Simulation summary

Q: What does r2SCAN give for cubic SnRh₂Ca [No. 225] (remark: metallic, and in good metals electrons carry most of the heat)?
A: The K/μ is 2.24, the P-wave velocity V_P is 4.91 km/s, the transverse wave speed c_T is 2.60 km/s, the Debye velocity is 2.90 km/s, the Debye temperature is 333 K and the κ_ph,min is 0.83 W/m-K.